DFT results

r2SCAN gives a (001)-oriented Rh2HoSi2 surface (#139) an electron work function of 2.90 eV. r2SCAN predicts that ZrPrN2 (#166) has an atomic volume of 14.4 Å3/atom.